First-principles data

A neutral C interstitial in PdNiP (P31m) (27-atom cell) was studied in PBEsol, where its maximum atomic displacement in the host lattice equals 0.756 Å.
Nᵢ⁰ in GeSi₂N₄ (Cc) (28-atom supercell) was studied in PBEsol, where its maximum atomic displacement in the host lattice equals 0.709 Å.